Calculated properties

compound; system; method; remark; result
hydrogen-terminated Si(001)-2×1 surface with one germanium atom just beneath the reaction site; reaction SiH2(g) + H* → SiH3* (insertion in a surface bond) at a surface Si atom, surface cell area 2.36 nm²; r2SCAN+rVV10; "not checked against measurements; no saddle was found"; activation barrier relative to the start of the reaction pathway 0.00 eV
β-Si3N4(0001) (NH2: 6.0 nm⁻², NH: 6.0 nm⁻²); "etch step (*N)2(*NH)Zr(NH2) + HCl(g) → (*N)2(*NH)ZrCl + NH3(g) (HCl replacing NH2; Zr in place of the reacting Si atom; the site also has a dative bond to *NH), 1.50 nm² supercell"; r2SCAN+rVV10; "this method missed its lab check on barriers; a barrierless path may exist; a higher saddle may lie on the way; the saddle covers only a later part of the step; the saddle may be that of another motion"; "E_a from the start of the path 0.37 eV; E_TS (relative to separated reactants) -1.72 eV; overall barrier height (greatest energy of any state above any preceding one, desorption steps included) 0.57 eV"
low-cristobalite SiO2(101) carrying 4.9 single silanol (≡Si–OH) sites per nm²; "etch step (*O)3Ge(OH) + HCl(g) → (*O)3GeCl + H2O(g) (HCl replacing OH; Ge in place of the reacting Si atom), 1.63 nm² supercell"; HSE06-D3(BJ)//r2SCAN+rVV10 with a CCSD(T) cluster correction; r2SCAN+rVV10 missed its lab check on barriers; "E(TS) − E(adsorbed reactants) 0.73 eV; E_TS (relative to separated reactants) 0.40 eV; reverse activation barrier with respect to the adsorbed final state 0.85 eV"
Si(110), with one H on each top Si atom; etch step (*Si)(*SiH)2SiH + H2O(g) → (*Si)(*SiH)2Si(OH) + H2(g) (H2O replacing H), 1.25 nm² cell; HSE06-D3(BJ)//r2SCAN+rVV10 with a ωB97M-V cluster correction; r2SCAN+rVV10 missed its lab check on barriers; "E(TS) − E(adsorbed reactants) 1.68 eV; E_TS (relative to separated reactants) 1.56 eV; reverse activation barrier with respect to the adsorbed final state 2.17 eV; overall barrier height (greatest energy of any state above any preceding one, desorption steps included) 1.68 eV"
bare Cu(111); reaction AlMe3 → AlMe2* + Me* (AlMe3 = trimethylaluminium), 0.88 nm² cell; optB88-vdW//r2SCAN+rVV10; "r2SCAN+rVV10 missed its lab check on barriers; a lower path may exist"; "E_TS − E_IS, with the adsorbed state as initial state (IS) 0.21 eV; apparent activation energy relative to the separated reactants -0.55 eV"
NH2/OH/NH-terminated amorphous Si2N2O (1.7, 3.4 and 3.4 groups/nm², respectively); reaction Ru(tmm)(CO)3 → Ru(tmm)(CO)2* + CO (Ru(tmm)(CO)3 = tricarbonyl(trimethylenemethane)ruthenium), 1.18 nm² surface unit cell; HSE06-D3(BJ)//r2SCAN+rVV10; "r2SCAN+rVV10 missed its lab check on barriers; its edge-sharing tetrahedra may be unusually reactive; one patch of a glass that a learned potential made; the slab has a lower form"; "E_TS − E_IS, with the adsorbed state as initial state (IS) 1.74 eV; apparent activation energy relative to the separated reactants 0.95 eV"
amorphous HfO2 surface bearing 6.7 OH groups per nm²; "reaction tBuCOOH → O2CtBu* + H* (by O-H scission; tBuCOOH = pivalic acid), 1.19 nm² surface unit cell"; rev-vdW-DF2//r2SCAN+rVV10; "r2SCAN+rVV10 missed its lab check on barriers; a lower path may exist; an unconfirmed saddle; one patch of a glass that a learned potential made; other bonds change too"; "E_TS − E_IS, with the adsorbed state as initial state (IS) 0.15 eV; apparent activation energy relative to the separated reactants -1.20 eV"
Ge(110) surface with its remaining dangling bonds terminated by H; reaction H2S(g) → SH* + H* (dissociative adsorption) at two bonded surface atoms (bare Ge and bare Ge), surface cell area 1.36 nm²; r2SCAN+rVV10; this method missed its lab check on barriers; "surface reaction barrier from the adsorbed reactant, E_act 0.40 eV; TS energy vs. separated reactants -0.32 eV; reverse activation barrier E_a(rev) 1.54 eV"